Crystal, Space group, Method, Result, expt.
Rb2AgVSe4, Fddd, r2SCAN+rVV10, ρ_calc 4.45 g/cc; decomposition energy (negative if stable) -27 meV per atom; cohesive energy (E_coh) 3.58 eV/atom, -
CaSO4, I4_1/a, r²SCAN, ρ_calc 3.31 g/cc; cohesive energy (E_coh) 5.07 eV/atom, "CaSO4 (Cmcm): cohesive energy = 2887.8 kJ/mol (298.15 K, enthalpy of atomisation at 298 K); CaSO4 (orthorhombic, Cmcm): density = 2.96 g/cm³ (298 K)"
SrSmO(BO3), Amm2, PBEsol, ρ_calc 5.36 g/cc, -
SrSbI, P4/nmm, optB86b-vdW, ρ_calc 5.59 g/cc; D(EF) 0.183 per eV per atom, -